First-principles data

Al (Fm-3m) (under [110] uniaxial compressive stress) was studied in DFT-r2SCAN, where its smallest eigenvalue ρv² of the acoustic tensor under 10% compressive strain equals 23.1 GPa and its smallest eigenvalue ρv² of the acoustic tensor under 12% compressive strain equals 11.3 GPa.
Within DFT-r2SCAN, SiO2 (P3121) (α-quartz structure, in biaxial tension in (11-20), equal strains in the plane, free along its normal) (remark: past the first instability in r2SCAN) is found to have a stiffness of the softest long-wavelength acoustic mode at 26% biaxial strain of -149.3 GPa.
Within DFT-r2SCAN, MoSi2 (I4/mmm) (C11b structure, in biaxial tension in (100), equal strains in the plane, free along its normal) (remark: past the first instability in r2SCAN) is found to have a stiffness of the softest long-wavelength acoustic mode at 10% biaxial strain of 52.9 GPa.
Within DFT-r2SCAN, Ir (Fm-3m) (under uniaxial tension along [111], all other stress components relaxed) is found to have a minimum eigenvalue of the acoustic tensor at 5% tensile strain of 142.0 GPa and a minimum eigenvalue of the acoustic tensor at 7.5% tensile strain of 113.2 GPa.
Within DFT-r2SCAN, Cu (Fm-3m) ([100] tensile test at a constant confining pressure of 4 GPa, other stresses relaxed, stress and strain measured from the hydrostatically compressed state) is found to have a minimum eigenvalue of the acoustic tensor at 7.5% tensile strain of 4.3 GPa.
Within DFT-r2SCAN, W (Im-3m) (stretched along [111] with all other stress components relaxed to a constant 2 GPa hydrostatic tension, stress and strain in excess of their hydrostatic values) is found to have a minimum eigenvalue of the acoustic tensor at 22.5% tensile strain of 36.5 GPa.
Within DFT-r2SCAN, GaN (P6_3mc) (B4 structure, biaxial tension with εxx = εyy and σzz = 0, z ⊥ (11-20)) is found to have a stiffness of the softest long-wavelength acoustic mode at 8% biaxial strain of 56.7 GPa and a stiffness of the softest long-wavelength acoustic mode at 12% biaxial strain of 44.1 GPa.
C (Fd-3m) (stretched along [100] with all other stress components relaxed to a constant 2 GPa hydrostatic tension, stress and strain in excess of their hydrostatic values) was studied in DFT-r2SCAN, where its minimum eigenvalue of the acoustic tensor at 30% tensile strain equals 18.7 GPa.